Within LAK on r2SCAN geometries, an O atom (bonded to 3 Ga; 2.84 Å from the defect) at interstitial H (charge +1; as a hydroxyl; nearest metals Ga at 2.4 Å, Ga at 2.4 Å, Ga at 2.8 Å, Ga at 3.0 Å and Ga at 3.3 Å) in amorphous Ga2O3 (remark: such values missed their lab check; a learned potential made the glass) is found to have a ¹⁷O quadrupole coupling constant (C_Q) of 3.93 MHz.
An O atom (bonded to 1 In and 2 Ga; 3.53 Å from the defect) at an O vacancy (charge +2; the missing O was bonded to 1 In and 2 Ga; nearest metals Ga at 2.0 Å, Ga at 2.3 Å, In at 2.5 Å, Ga at 2.9 Å and Ga at 3.1 Å) in In-Ga-O in the amorphous phase (In:Ga at. ratio 1:2) was studied in LAK on r2SCAN geometries (remark: such values missed their lab check; a learned potential made the glass), where its ¹⁷O quadrupole coupling constant (C_Q) equals 4.30 MHz.